DFT results

Calculations on (cyclopentadienyl)tris(dimethylamido)hafnium adsorbed on a full inhibitor layer of (dimethylamino)trimethylsilane (bound by SiMe3(NMe2) → SiC5H14N* + ½ H2; 1.9 per nm²) on bare ruthenium(0001) (cell footprint 1.57 nm²) with rev-vdW-DF2//r2SCAN+rVV10 (remark: not checked against measurements) yield a molecular adsorption energy (negative if bound) of -0.08 eV. Calculations on Hf(NO3)4 adsorbed on a full inhibitor layer of acetylacetone (enol) (bound by Hacac → C5H7O2* + ½ H2; 2.7 per nm²) on bare copper(111) (cell footprint 1.48 nm²) with r2SCAN+rVV10 (remark: not checked against measurements; the inhibitors move aside, over an unknown barrier) yield a molecular adsorption energy (negative if bound) of -1.87 eV.